First-principles data

At the optB88-vdW//rev-vdW-DF2 level, Mo((CH3)3CN)2(N(CH3)2)2 adsorbed on Mo(321) precovered with 7.8 O per nm² (1.67 nm² cell) (remark: the same calculation in rev-vdW-DF2 missed its lab check on clean surfaces; the layer rearranges into a higher form than its reference, and a lower one may exist; it may split as it lands) shows an adsorption energy (negative if bound) of -2.96 eV.